compound; system; functional; remark; segregation energy from the same sort of site in bulk CoSi2 (negative if bound) (most stable site) [eV]
W_Si at the Σ5 (310)[001] STGB in fluorite-type CoSi₂; 1.12 at/nm² of solute; RPBE; "not checked against measurements; a lower structure may exist"; -0.50